{"compound": "cubic MnRhCoAl", "space_group": "F-43m", "method": "PBEsol", "polycrystalline Poisson's ratio ν (Hill average)": 0.286, "speed of sound (longitudinal, polycrystalline) [km/s]": 6.523, "polycrystalline transverse sound velocity [km/s]": 3.570, "Debye temperature derived from elastic moduli [K]": 514.0}
{"compound": "tetragonal PtAg5", "space_group": "P4/mmm", "method": "r2SCAN", "formation energy [eV per atom]": -0.01}
{"compound": "trigonal CaSn2S3", "space_group": "P-3m1", "method": "PBEsol", "compression modulus [GPa]": 61}
{"compound": "clausthalite (lead(II) selenide)", "method": "PBEsol", "compression modulus [GPa]": 54, "expt.": "bulk modulus 54 GPa (cubic, from single-crystal elastic constants)"}
{"compound": "hexagonal InSnCu2", "space_group": "P-6m2", "system": "3 + 3 superlattice", "method": "PET-OMAD-S (machine-learned potential)", "formation energy [eV per atom]": -0.02}
{"compound": "tetragonal LaCuAuGe2", "space_group": "I-4m2", "method": "HSE06", "density of states within about 0.4 eV of the Fermi energy [states/eV per atom]": 0.212}
{"compound": "rhombohedral NbTaCo3Ag", "space_group": "R3m", "method": "BLYP", "density of states within about 0.4 eV of the Fermi energy [states/eV per atom]": 1.469}
{"compound": "HfZrIn6", "space_group": "I4mm", "system": "1 + 1 superlattice", "method": "PBEsol", "density of states within about 0.4 eV of the Fermi energy [states/eV per atom]": 0.307}